DFT results

Compound; Space group; Functional; Total-energy difference E − E_P21/c [meV per atom]
cubic HfO2; Fm-3m; DFT-PBE; 80.35